[evGW0 from PBE] ZnMo3S4 (space group P1, #1): minimum direct band gap (evGW0) = 1.53 eV
[DFT-r2SCAN] Ca3Pd2 (space group R-3): density ρ = 4.28 g/cm^3, formation energy with respect to competing phases = -18 meV/atom, cohesive energy per atom = 3.51 eV/atom, total density of states (TDOS) at E_F = 0.37 per eV per atom
[r2SCAN+rVV10] LiBeI3 (space group C2/m, #12): magnetic moment per atom = 0.00 μ_B/atom
[DFT-r2SCAN] WCdAs2 (space group P-6m2): density ρ = 8.71 g/cm^3, formation energy with respect to competing phases = 182 meV/atom, cohesive energy per atom = 3.64 eV/atom, total density of states (TDOS) at E_F = 0.53 per eV per atom